Computed values

When barium chromate [Pnma] is calculated with r²SCAN, the shortest Cr–O distance is 1.63 Å and the shortest Ba–O distance is 2.74 Å.